According to LAK on r2SCAN geometries, a Ga atom (with a share of the trapped electrons; neighbours O at 1.89, 1.91, 2.04 and 2.10 Å; nearest metal Ga at 2.45 Å; 2.42 Å from the defect) at interstitial H (charge -1; as a hydroxyl; nearest metals Ga at 2.4 Å, Zn at 2.7 Å, Ga at 2.9 Å, In at 3.1 Å and In at 3.2 Å) in non-crystalline In–Ga–Zn oxide with [In]:[Ga]:[Zn] = 1:3:2 (remark: such values missed their lab check; a learned potential made the glass; metals trap two of the electrons, and in HSE06 such forms are almost never as stable as charge +1; includes a lasting rearrangement of the glass) has a ⁷¹Ga quadrupole coupling constant (C_Q) of -17.7 MHz and a η$_Q$ of 0.82. According to HSE06 on r2SCAN geometries, a Ga atom (bonded to 4 O; 2.20 Å from the defect) at interstitial H (charge +1; as a hydroxyl; nearest metals Ga at 2.2 Å, Ga at 2.3 Å, Ga at 2.6 Å, Ga at 2.8 Å and Ga at 3.4 Å) in amorphous Ga-Zn-O with Ga:Zn = 2:1 (remark: such values missed their lab check; a learned potential made the glass) has a ⁷¹Ga quadrupole coupling constant (C_Q) of -16.8 MHz. At the HSE06 on r2SCAN geometries level, a Ga atom (bonded to 4 O; 2.95 Å from the defect) at an O vacancy holding one H (charge -1; as H on metal; the missing O was bonded to 3 Ga; nearest metals Ga at 1.7 Å, Ga at 1.8 Å, Ga at 2.5 Å, Ga at 3.0 Å and Ga at 3.7 Å) in am-Ga$_2$O$_3$ (remark: such values missed their lab check; a learned potential made the glass; metals trap two of the electrons, and in HSE06 such forms are almost never as stable as charge +1) shows a ⁷¹Ga quadrupole coupling constant (C_Q) of 34.1 MHz. At the r2SCAN meta-GGA level, a Ga atom (bonded to 5 O; 3.64 Å from the defect) at an O vacancy holding two H (charge +2; as one H on metal and a hydroxyl; the missing O was bonded to 2 Ga and 1 Zn; nearest metals Ga at 1.8 Å, Zn at 1.9 Å, Ga at 2.4 Å, In at 2.8 Å and Zn at 3.6 Å) in amorphous InGaZnO$_4$ generated with a cooling rate of 270 K/ps (remark: such values missed their lab check; a learned potential made the glass; includes a lasting rearrangement of the glass; the sign means little, as η is near 1) shows a ⁷¹Ga quadrupole coupling constant (C_Q) of -20.3 MHz and a η$_Q$ of 1. According to LAK on r2SCAN geometries, a Ga atom (bonded to 5 O at 1.87 to 2.00 Å) in non-crystalline In–Ga–Zn oxide with [In]:[Ga]:[Zn] = 3:1:2 (defect-free, melt-quenched sample 6) (remark: such values missed their lab check; a learned potential made the glass) has a ⁷¹Ga quadrupole coupling constant (C_Q) of 10.4 MHz. At the LAK on r2SCAN geometries level, a Ga atom (neighbours O at 1.81, 1.82, 1.87 and 1.93 Å; nearest metal Ga at 2.91 Å; 3.95 Å from the defect) at an O vacancy (charge +2; the missing O was bonded to 4 In; nearest metals In at 2.1 Å, In at 2.2 Å, In at 2.5 Å, In at 2.7 Å and Ga at 3.7 Å) in amorphous In-Ga-O with In:Ga = 1:1 (remark: such values missed their lab check; a learned potential made the glass; the sign means little, as η is near 1) shows a ⁷¹Ga quadrupole coupling constant (C_Q) of 14.5 MHz and a η$_Q$ of 0.90. At the LAK on r2SCAN geometries level, a Ga atom (bonded to 4 O; 2.49 Å from the defect) at interstitial H (charge -1; as H on metal; nearest metals Zn at 1.7 Å, Ga at 1.9 Å, Ga at 2.5 Å, Ga at 2.8 Å and Zn at 3.1 Å) in non-crystalline In–Ga–Zn oxide with [In]:[Ga]:[Zn] = 1:2:1 (remark: such values missed their lab check; a learned potential made the glass; usually not the lowest form at this charge; includes a lasting rearrangement of the glass) shows a ⁷¹Ga quadrupole coupling constant (C_Q) of 26.7 MHz. According to HSE06 on r2SCAN geometries, a Ga atom (bonded to 4 O at 1.84 to 1.88 Å) in non-crystalline In–Ga–Zn oxide with [In]:[Ga]:[Zn] = 5:1:6 (defect-free, melt-quenched sample 4) (remark: such values missed their lab check; a learned potential made the glass) has a ⁷¹Ga quadrupole coupling constant (C_Q) of -13.0 MHz. At the r2SCAN meta-GGA level, a Ga atom (bonded to 6 O; to 5 O without the defect; 3.92 Å from the defect) at interstitial H (charge -1; as a hydroxyl; nearest metals Ga at 2.5 Å, In at 2.6 Å, Ga at 2.7 Å, In at 2.7 Å and In at 3.5 Å) in amorphous In-Ga oxide (In:Ga = 1:2) (remark: such values missed their lab check; a learned potential made the glass; metals trap two of the electrons, and in HSE06 such forms are almost never as stable as charge +1; includes a lasting rearrangement of the glass) shows a ⁷¹Ga quadrupole coupling constant (C_Q) of 16.4 MHz and a η$_Q$ of 0.50. According to r2SCAN meta-GGA, a Ga atom (bonded to 4 O; 3.18 Å from the defect) at interstitial H (charge -1; as H on metal; nearest metals Ga at 1.5 Å, Ga at 2.5 Å, In at 2.5 Å, Ga at 3.0 Å and Ga at 3.2 Å) in amorphous In-Ga-O with In:Ga = 1:5 (remark: such values missed their lab check; a learned potential made the glass; usually not the lowest form at this charge; includes a lasting rearrangement of the glass; the sign means little, as η is near 1) has a ⁷¹Ga quadrupole coupling constant (C_Q) of 13.1 MHz and a η$_Q$ of 0.97. At the r2SCAN with semicore states level, a Ga atom (bonded to 4 O at 1.83 to 1.91 Å) in non-crystalline In–Ga–Zn oxide with [In]:[Ga]:[Zn] = 2:2:1 (defect-free, melt-quenched sample 1) (remark: such values missed their lab check; a learned potential made the glass) shows a ⁷¹Ga quadrupole coupling constant (C_Q) of 17.5 MHz. According to r2SCAN meta-GGA, a Ga atom (bonded to 4 O; 2.61 Å from the defect) at interstitial H (charge +1; as a hydroxyl; nearest metals In at 2.3 Å, In at 2.5 Å, In at 2.6 Å, Ga at 2.6 Å and In at 3.2 Å) in non-crystalline In–Ga–Zn oxide with [In]:[Ga]:[Zn] = 5:1:3 (remark: such values missed their lab check; a learned potential made the glass) has a ⁷¹Ga quadrupole coupling constant (C_Q) of 14.2 MHz and a η$_Q$ of 0.70.